Calculated properties

formula, case, theory, remark, per-atom energy with the bulk metal as zero [eV], "average binding energy per atom of the supported cluster, free-atom reference (positive = bound) [eV]"
5-atom Ir cluster on the bare m-HfO2(-111) surface, "lowest form found, unreacted with the surface", r2SCAN+rVV10, this method missed its lab check, 2.49, 5.08
"Ag2 cluster on defective freestanding 1L-MoS2, with 1 of every 16 top-face S atoms missing", "lowest form found, unreacted with the surface", DFT (PBEsol), the same calculation in r2SCAN+rVV10 missed its lab check; a much lower form may have been missed; the flat form isn't level, 1.20, 1.89
"3-atom Ir cluster adsorbed on F-passivated Si(100)-2×1, one F bonded to every dimer atom", "lowest form found, including any reaction with the surface", DFT (PBEsol), "the same calculation in r2SCAN+rVV10 missed its lab check; may include a change of the surface itself; an atom lies within the surface; it reacts with the surface, and a lower structure may well be missing", 0.33, 8.04
"2-atom Rh cluster on bare Si0.5Ge0.5(100), with buckled dimers (p(2×2))", "lowest form found, including any reaction with the surface", r2SCAN+rVV10, "this method missed its lab check; an atom lies within the surface; it reacts with the surface, and a lower structure may well be missing", 0.42, 5.37